Computed values

| crystal | case | method | remark | ionization potential [eV] |
|---|---|---|---|---|
| SnZrS₄ | ultrathin sheet | r2SCAN | - | 6.86 |
| zinc(II) oxide | ultrathin sheet | r2SCAN | - | 4.84 |
| Bi₂STe₂ | ultrathin sheet | PBEsol | doubtful | 6.11 |
| GeSb₂SeTe₃ | ultrathin sheet, uniaxial strain of +1% parallel to the shortest primitive vector | PBE | doubtful | 5.79 |